DFT results

At the MVS level, Al$_2$InNP$_2$ [Imm2] shows an electron effective mass of 0.23 m_e.

At the HSE06 level, Mg3HgSe2Te2 [R3m] shows a theoretical smallest direct gap of 1.228 eV.